{"compound": "AcAlF6", "space_group": "R-3m", "method": "r²SCAN0", "ΔEf [eV per atom]": -4.35}
{"compound": "delafossite CuNbN2", "method": "r2SCAN", "theoretical direct band gap [eV]": 0.78}
{"compound": "triclinic Y2Th5O13", "space_group": "P1", "system": "compare: mixture", "method": "PBEsol", "volume V from the PBE functional revised for solids (PBEsol) [Å^3/atom]": 14.66, "formation energy calculated with the PBEsol functional [eV per atom]": -3.824}
{"compound": "rhombohedral In2Se3", "space_group": "R3m", "method": "a fit to the RPA's screening (on r²SCAN's bands)", "range-separation parameter of the model dielectric function [Å⁻¹]": 1.19}
{"compound": "trigonal KAl(SO4)2", "space_group": "P-3m1", "method": "HSE06", "net magnetic moment μ [μ_B/atom]": 0.00}
{"compound": "monoclinic Cs3Cr3Bi7As2", "space_group": "Cm", "method": "r2SCAN", "V/N [Å^3/atom]": 36.9}
{"compound": "NaBeAlO3", "space_group": "Cc", "method": "r2SCAN", "V/N [Å^3/atom]": 9.9}
{"compound": "α-SrCr2O4", "method": "r²SCAN+U", "ΔEf [eV per atom]": -2.66}
{"compound": "trigonal KMnVO4", "space_group": "P321", "method": "PBEsol", "mass density [g/cc]": 3.13}
{"compound": "monoclinic SmCu2O4", "space_group": "C2/c", "method": "PBE", "remark": "4f moments left out", "net magnetic moment μ [μ_B/atom]": 0.00}
{"compound": "monoclinic Ag2Se", "space_group": "C2/c", "method": "r2SCAN", "ΔEf [eV per atom]": -0.11, "observed": "Ag2Se (α (naumannite), P212121): formation enthalpy -42.73 kJ/mol (solid-state EMF cell)"}
{"compound": "hexagonal FeBeB", "space_group": "P-62m", "method": "r2SCAN", "B0 [GPa]": 215}
{"compound": "monoclinic FeO2", "space_group": "P2/c", "method": "r2SCAN", "mass density [g/cc]": 5.25, "energy relative to competing phases [meV per atom]": 34, "cohesive energy Ec [eV per atom]": 4.83, "electronic DOS g(EF) [per eV per atom]": 0.07}
{"compound": "triclinic Cd(OH)2·4H2O", "space_group": "P1", "method": "r²SCAN+rVV10", "ΔEf [eV per atom]": -1.06}
{"compound": "hexagonal Ra2MgMoO6", "space_group": "P63mc", "method": "r²SCAN+rVV10", "net magnetic moment μ [μ_B/atom]": 0.00}
{"compound": "CoGaF7", "space_group": "P-1", "method": "r²SCAN+U", "maximum atomic magnetic moment μ_max [μ_B]": 3.26, "magnetization [T]": 0.00, "energy of the lowest non-ferromagnetic order relative to the ferromagnetic state [meV per magnetic atom]": -2.2}